compound, symmetry, functional, result
ScAg3, Pmmn, DFT (r2SCAN), Sc 3d PDOS per atom integrated over occupied states 1.9; centroid of the occupied Sc 3d PDOS (EF = 0) -2.03 eV; Ag 4d PDOS per atom integrated over occupied states 9.8; centroid of the occupied Ag 4d PDOS (EF = 0) -5.14 eV
Ni2Pt2Cu, Immm, DFT (r2SCAN), shortest Ni–Ni distance 2.54 Å; nearest-neighbour Ni–Pt distance 2.54 Å; nearest-neighbour Pt–Cu distance 2.63 Å
Ca2Au3ZnSn4, P-4m2, DFT (r2SCAN), main component Vzz of the EFG tensor at Ca 1.24 ×10²¹ V/m²; Ca quadrupolar asymmetry parameter ηQ 0.02; magnitude of the Ca quadrupole coupling constant 1.22 MHz; Ca NQR frequency ν_NQR (highest line) 0.262 MHz; main component Vzz of the EFG tensor at Zn -3.05 ×10²¹ V/m²; Zn quadrupolar asymmetry parameter ηQ 0.00
Sr3Mg2Zn9, Immm, DFT (r2SCAN), spectral reflectance R(λ) at 450 nm 66 %; spectral reflectance R(λ) at 550 nm 68 %; spectral reflectance R(λ) at 633 nm 68 %; spectral reflectance R(λ) at 650 nm 68 %
PdAu6, R-3m, DFT (r2SCAN), ⟨ε2^inter⟩ (800–2500 nm) 16
Mg2Zr2Pd3, R3m, DFT (r2SCAN), nearest-neighbour Zr–Pd distance 2.75 Å; nearest-neighbour Mg–Pd distance 2.76 Å
Ti2RhPt, C2/m, DFT (r2SCAN), Fermi-level density of states g(EF) in the presence of SOC 0.78 per eV per atom; cohesive energy per atom with spin-orbit coupling (SOC) 5.81 eV atom⁻¹
La2MnPt4Si3, P-4m2, DFT (r2SCAN), average QTAIM atomic volume of La 20.3 Å^3; average QTAIM atomic volume of Mn 12.0 Å^3; average QTAIM atomic volume of Pt 23.5 Å^3; average QTAIM atomic volume of Si 13.2 Å^3
C11H8FeN4O7, P-1, r2SCAN+rVV10, Pugh's ductility index (B/G) 3.08; compressional wave velocity 4.31 km s⁻¹; shear wave velocity 2.05 km s⁻¹; Debye sound velocity vD 2.31 km s⁻¹; T_Debye 307 K; κ_min 0.93 W/(m·K)
Sr2Cu2AsP, P-6m2, DFT (r2SCAN), "Drude plasma energy ħΩ_p 0.43 eV; Fermi velocity vF (rms) 2.32 ×10⁵ m/s; electrical resistivity times electron MFP 696 ×10⁻¹⁶ Ω m²; ωp,min 0.21 eV; largest intraband plasma frequency 0.51 eV; ρλ product along the best axis 524 ×10⁻¹⁶ Ω m²"
HgSnF6, R-3, r2SCAN shifted to the HSE06 gap, zero-frequency electronic refractive index 1.54; optical permittivity ε_opt 2.37; refractive index n (λ = 589 nm) 1.55; long-wavelength birefringence 0.011; double refraction for 589 nm light 0.012; reciprocal dispersive power 51
Mn4CuZnN2, Amm2, DFT (r2SCAN), Mn 3d PDOS per atom integrated over occupied states 5.5; centroid of the occupied Mn 3d PDOS (EF = 0) -3.19 eV; Cu 3d PDOS per atom integrated over occupied states 9.7; centroid of the occupied Cu 3d PDOS (EF = 0) -2.94 eV; Zn 3d PDOS per atom integrated over occupied states 10; centroid of the occupied Zn 3d PDOS (EF = 0) -7.49 eV